First-principles data

We ran r²SCAN on the (011̄2) face of Ti₄CrMnInAl [R3m, #160] and found that its surface energy is 2.07 J/m2.
When the (1 0 2) face of CsBi [P2₁2₁2₁, #19] is calculated with r2SCAN+rVV10, the surface energy is 0.30 J/m2.
When the (112̄0) face of Zr₃Ti₃MnSb₂ [P6̄2m, #189] is calculated with r²SCAN, the surface energy is 1.52 J/m2.
We ran r²SCAN on the (1 1 1) face of pyrochlore Cd₂Ru₂O₇ (remark: may be polar) and found that its surface energy is 1.22 J/m2.